Computed values

crystal  space group  system  theory  density of states within about 0.4 eV of the Fermi energy [states/eV per atom]
D024 TiPd$_3$  P6$_3$/mmc, hexagonal  Nb$_{Ti}$ defect (site 1 of 2), 1 of 12 replaced  r²SCAN+SOC  0.500